DFT (r2SCAN) run on Cr segregant at the Ta-terminated Cu(111)/WC-type TaN(0001) coincidence interface, substituting for Cu 1.1 Å from the interface plane, one solute atom per 0.66 nm², matched at 4:3 surface cells, rotated by 30°, TaN strained by -0.6% and -0.6% (remark: not checked against measurements; an idealized interface, with no sites tried inside the TaN) finished: solute segregation energy, referenced to a substitutional site in bulk Cu (negative values favour segregation) = 0.13 eV